Simulation summary

| formula | case | theory | remark | energy of the lowest plasmon for the best-conducting or the mean polarisation [eV] |
|---|---|---|---|---|
| V2SnC MAX phase | wavelength: 555, thickness: 200 | PBEsol, for the best-conducting or the mean polarisation | above a zero of ε1 at 1.53 eV that is too damped to count | 16.96 |